At the PBEsol level, a neutral Ru-on-Mo antisite defect (site 2 of 2) in NbMo₂RuN₄ [P3m1] (32-atom cell) shows an electronic DOS in a window of about ±0.4 eV centered on the Fermi energy of 0.540 states/eV per atom.
According to PBEsol, Al substituting for Sn in Sn2Si3C2Ge3 [C2] (1 in 6) has an electronic DOS in a window of about ±0.4 eV centered on the Fermi energy of 0.228 states/eV per atom.
According to HSE06, the (110) surface of Y5CuTe4 [I4/m] (20.1 Å film) (remark: doubtful: it includes the strain energy of another functional's geometry) has a surface energy per unit area of 0.5 J/m².
At the r²SCAN+D3(BJ) level, a neutral Te monovacancy (site 1 of 3) in Sb₃AsTe₃ [C2/m] (42-atom cell) shows an electronic DOS in a window of about ±0.4 eV centered on the Fermi energy of 0.212 states/eV per atom.
At the r²SCAN level, a Cd substitutional on Y (next to 1 Sn and 5 Te) in Y₄SnTe₄ [C2/m] (4.17% Cd) shows a length of lattice vector a of 14.70 Å, a cell parameter along the b axis of 4.357 Å, a c-axis lattice parameter of 10.81 Å, an average distance from the dopant site to its 6 nearest neighbors of 3.220 Å and a ΔV_atom/V_atom of -0.002 %.
At the r²SCAN+rVV10 level, a neutral O vacancy (next to 5 Mg and 1 Zn) in Mg6CdZnO8 [Cmmm] (32-atom cell, from the pure elements) shows a formation energy E_f of 6.7 eV.
According to optB88-vdW, a Co substitutional on Mo in Mo₂GaC MAX phase (1 in 16) (remark: doubtful: it includes the strain energy of another functional's geometry) has a substitution energy of 0.5 eV.
At the EAM (force field) level, the (110) surface of CoPtNi2 [P4mm] (5.5 Å film) shows a surface energy per unit area of 2.3 J/m².
At the HSE06 level, a P substitutional on Se in RbPt₂Se₃ [R3̄m] (1 in 12) (remark: doubtful: it includes the strain energy of another functional's geometry) shows a substitution energy of 1.0 eV.
At the HSE06 level, a Sc substitutional on Zr in Zr₂AuB₂ [Cmmm] (1 in 12) shows a substitution energy of 0.3 eV.
At the PBEsol level, a neutral Bi monovacancy in BaCaBiBr [R3̄m] (32-atom cell) shows a calculated energy separation between the highest filled and lowest empty states of 0.000 eV.
According to r²SCAN+rVV10, vanadium(III) oxyfluoride [P4₁2₁2] has a largest atomic spin magnetic moment of 1.643 Bohr magnetons.
At the optPBE-vdW level, a Sn substitutional on Ga in BaGa [I4/mmm] (25% Sn) (remark: doubtful: the cells may differ in a second way, such as a distortion that only some of them made, so their differences needn't come from the stated change) shows an electronic DOS in a window of about ±0.4 eV centered on the Fermi energy of 0.709 states/eV per atom.
According to r²SCAN, the (11-20) surface of Mg2Au4AgAl [R-3m] (4.5 Å film) has a calculated E_g of 0.0 eV.
According to HSE06, a neutral Zn monovacancy (site 1 of 4) in Mg₃Zn₄S₂Se₅ [R3m] (42-atom cell) (remark: doubtful: the moment doesn't fit the electron count, so bands are partly filled on this k-mesh) has a calculated largest E_g near the Fermi energy of 2.077 eV, a calculated energy separation between the highest filled and lowest empty states of 0.000 eV, a net magnetic moment of the simulation cell (spin only) of 1 Bohr magnetons and a largest atomic spin magnetic moment of 0.375 Bohr magnetons.
According to optB86b-vdW, a Bi substitutional on Si in La₃CuSiS₇ [P6₃] (1 in 4) (remark: doubtful: it includes the strain energy of another functional's geometry) has a substitution energy of 3.2 eV.